{"compound": "SrCa2Al6", "space_group": "P6/mmm", "method": "r2SCAN", "nearest-neighbour spacing d(Al–Al) [Å]": 2.62, "first-neighbor distance r(Ca–Al) [Å]": 3.30, "first-neighbor distance r(Sr–Al) [Å]": 3.33}
{"compound": "BaZnMnSe3", "space_group": "Cmcm", "method": "r2SCAN+rVV10", "first-neighbor distance r(Zn–Se) [Å]": 2.42, "first-neighbor distance r(Mn–Se) [Å]": 2.74, "first-neighbor distance r(Ba–Se) [Å]": 3.28}
{"compound": "ZrAgAuZn", "space_group": "F-43m", "method": "r2SCAN", "first-neighbor distance r(Ag–Zn) [Å]": 2.84, "first-neighbor distance r(Zr–Ag) [Å]": 2.84, "first-neighbor distance r(Zr–Au) [Å]": 2.84}
{"compound": "Tl2ZnNiF6", "space_group": "P4/mmm", "method": "r2SCAN+U", "first-neighbor distance r(Ni–F) [Å]": 2.04, "first-neighbor distance r(Zn–F) [Å]": 2.05, "first-neighbor distance r(Tl–F) [Å]": 2.90}
{"compound": "CeCuGe", "space_group": "P6_3/mmc", "method": "r2SCAN", "first-neighbor distance r(Cu–Ge) [Å]": 2.46, "first-neighbor distance r(Ce–Cu) [Å]": 3.18}
{"compound": "Cs9Tl4O3", "space_group": "I23", "method": "r2SCAN", "first-neighbor distance r(Cs–O) [Å]": 2.85, "nearest-neighbour spacing d(Tl–Tl) [Å]": 3.15}
{"compound": "La2PdGe3", "space_group": "Fmmm", "method": "r2SCAN", "first-neighbor distance r(Pd–Ge) [Å]": 2.46, "first-neighbor distance r(La–Ge) [Å]": 3.30}
{"compound": "C12H16O5", "space_group": "P-1", "method": "r2SCAN+rVV10", "first-neighbor distance r(H–O) [Å]": 0.98, "first-neighbor distance r(C–H) [Å]": 1.08, "nearest-neighbour spacing d(C–C) [Å]": 1.39, "first-neighbor distance r(C–O) [Å]": 1.42}
{"compound": "La3Co2In3", "space_group": "P-62m", "method": "r2SCAN", "first-neighbor distance r(Co–In) [Å]": 3.02, "first-neighbor distance r(La–Co) [Å]": 3.06}
{"compound": "RbS2", "space_group": "I-42d", "method": "r2SCAN+rVV10", "nearest-neighbour spacing d(S–S) [Å]": 2.07, "first-neighbor distance r(Rb–S) [Å]": 3.20}
{"compound": "Cs2NpS2Cl2", "space_group": "I4/mmm", "method": "r2SCAN+rVV10", "first-neighbor distance r(Np–S) [Å]": 2.63, "first-neighbor distance r(Np–Cl) [Å]": 2.73, "first-neighbor distance r(Cs–Cl) [Å]": 3.48}
{"compound": "C11H20PPd", "space_group": "P-1", "method": "r2SCAN+rVV10", "first-neighbor distance r(C–H) [Å]": 1.08, "first-neighbor distance r(C–P) [Å]": 1.83, "first-neighbor distance r(Pd–C) [Å]": 2.17}
{"compound": "Y4SeS2", "space_group": "R-3m", "method": "r2SCAN", "first-neighbor distance r(Y–S) [Å]": 2.71, "first-neighbor distance r(Y–Se) [Å]": 2.92}
{"compound": "Sc2Mg3Ag4", "space_group": "P-3m1", "method": "r2SCAN", "nearest-neighbour spacing d(Ag–Ag) [Å]": 2.81, "first-neighbor distance r(Mg–Ag) [Å]": 2.83, "first-neighbor distance r(Sc–Ag) [Å]": 2.85}
{"compound": "Sc5Ni2Te", "space_group": "I4/mcm", "method": "r2SCAN", "nearest-neighbour spacing d(Ni–Ni) [Å]": 2.64, "first-neighbor distance r(Sc–Ni) [Å]": 2.68, "first-neighbor distance r(Sc–Te) [Å]": 3.02}
{"compound": "Ba8Ni6N7", "space_group": "C2/c", "method": "r2SCAN", "first-neighbor distance r(Ni–N) [Å]": 1.73, "first-neighbor distance r(Ba–N) [Å]": 2.68}